silver thioaluminate (AgAlS2) (P3m1, no. 156) by DFT (r2SCAN) => ΔHf -0.84 eV per atom
OsIr2B2 (I4/mmm) by DFT (r2SCAN) => ΔHf -0.02 eV per atom
CuAlSnTe4 (I-4, no. 82) by r2SCAN+rVV10 => ΔHf -0.30 eV per atom
NpNSe (P4/nmm, no. 129) by DFT (r2SCAN) => ΔHf -1.49 eV per atom
BaRh (Pnma, no. 62) by DFT (r2SCAN) => ΔHf -0.22 eV per atom
Sc3Te4I (Cm, no. 8) by r2SCAN+rVV10 => ΔHf -1.41 eV per atom
PdPBr (Cmcm, no. 63) by DFT (r2SCAN) => ΔHf -0.47 eV per atom
EuTl2Sb2 (P-3m1, no. 164) by DFT (r2SCAN) => ΔHf -0.40 eV per atom
AcPt2Pb2 (P4/nmm, no. 129) by DFT (r2SCAN) => ΔHf -0.69 eV per atom
RhCu4Zn (Cmmm) by DFT-PBE => ΔHf -0.10 eV per atom
LaCoBN (P4/nmm) by DFT (r2SCAN) => ΔHf -0.97 eV per atom
BaCaSiO4 (Pnma, no. 62) by DFT (r2SCAN) => ΔHf -3.28 eV per atom
ScGeO2N (C2/m) by hybrid DFT (HSE06) => ΔHf -2.02 eV per atom
Sr3Ca3IrPt2 (P-6, no. 174) by DFT (r2SCAN) => ΔHf -0.60 eV per atom
CsWO3(OH) (P21) by DFT (r2SCAN) => ΔHf -2.04 eV per atom
Ba2Pd2Pb (C2/c, no. 15) by DFT (r2SCAN) => ΔHf -0.66 eV per atom